First-principles data

Formula  Symmetry  Case  Method  Remark  Result
15R-zinc sulfide  R3m, No. 160  Zn interstitial  DD-RSH-CAM  -  transition level above valence band (+2/+1) 2.85 eV; transition level below conduction band (+2/+1) 1.29 eV; transition level above valence band (+1/0) 3.08 eV; transition level below conduction band (+1/0) 1.06 eV
MgZrN₂  R-3m, No. 166  Mg on the Zr site  HSE06 hybrid DFT  further charges may be stable  transition level above valence band (0/-1) 0.00 eV; transition level below conduction band (0/-1) 2.04 eV; transition level above valence band (-1/-2) 0.02 eV; transition level below conduction band (-1/-2) 2.02 eV